Simulation summary

Task: estimate the PET-MAD-S 1.6 (machine-learned potential) result for monoclinic Nb3Ta2TiN6 (Cm) (remark: without LO-TO splitting).
Answer: highest optical phonon frequency at Γ 624 cm^-1

Task: estimate the SevenNet-0 (machine-learned potential) result for tetragonal RbLuTe2 (I4/mcm) (remark: without LO-TO splitting).
Answer: highest optical phonon frequency at Γ 153 cm^-1